Simulation summary

Crystal	Space group	Method	Difference between the lowest direct and fundamental band gaps (E_dir − Eg) in DD-r2SCANH [eV]
zircon-type ThGeO₄	-	DD-r²SCANH with spin-orbit coupling	0.04
BaSiTeO₆	P312	DD-r²SCANH with spin-orbit coupling	0.21
mullite-type Bi₂Al₄O₉	-	DD-r²SCANH with spin-orbit coupling	0.00
wurtzite ZnO	P63mc	DD-r²SCANH with spin-orbit coupling	0.00